Relaxed structures from a DFT study of the gas-phase oxidative addition Ru(chd)(CO)2 + GeH4 → RuH(GeH3)(chd)(CO)2; chd: 1,3-cyclohexadiene

They can include metastable forms and fragments. Learned potentials proposed many of the starting structures.

A free molecule (8 C, 1 Ge, 12 H, 2 O and 1 Ru atoms, singlet), relaxed in ωB97X-D3(BJ):
24
pbc="F F F"
Ru 0.076 0.776 0.402
C 0.344 -0.121 -1.545
H 0.422 0.522 -2.425
C -0.933 -0.512 -1.024
H -1.86 -0.212 -1.518
C -0.895 -1.203 0.223
H -1.859 -1.353 0.718
C 0.136 -2.301 0.444
H -0.222 -3.232 -0.031
H 0.209 -2.518 1.521
C 1.508 -1.895 -0.125
H 1.841 -2.614 -0.895
H 2.279 -1.913 0.661
C 1.459 -0.506 -0.744
H 2.431 -0.086 -1.027
C 1.009 2.409 0.14
O 1.599 3.373 -0.04
C 0.911 0.313 2.079
O 1.374 0.012 3.076
Ge -1.865 2.202 -0.192
H -1.912 3.582 0.49
H -3.221 1.507 0.058
H -1.793 2.465 -1.718
H -1.036 1.306 1.472
